Computed values

- Sr2ScPaO6 [P21/c]: r²SCAN m_h* (12° from c*) 1.9 m₀, effective hole mass parallel to b 2.2 m₀, hole mass 12° off the a-axis 2.5 m₀
- TlAg2RhF8 [P2/m]: r²SCAN hole effective mass along [101] 1.6 m₀, effective hole mass parallel to b 3.1 m₀
- BeTe [P4₂/mnm]: r²SCAN m_h* (ab plane) 0.48 m₀, hole effective mass along the c axis 0.97 m₀
- Cs₃K₂CeF₉ [P-3m1]: r²SCAN m_h* (ab plane) 12 m₀
- Rb₃IrF₆ [C2/m]: r²SCAN effective hole mass parallel to b 44 m₀
- RaGdAgS₃ [C2/m]: r2SCAN+rVV10 effective hole mass parallel to b 0.43 m₀, hole effective mass along the c axis 0.77 m₀, hole effective mass perpendicular to the bc plane 24 m₀
- Ba₂ZnPuS₅ [Cmc2₁]: r2SCAN+rVV10 effective hole mass parallel to b 2.0 m₀, effective mass of holes in the a direction 4.4 m₀, hole effective mass along the c axis 6.3 m₀
- CsKCrO4 [P21/m]: r²SCAN effective hole mass parallel to b 4.6 m₀, effective mass of holes in the a direction 5.1 m₀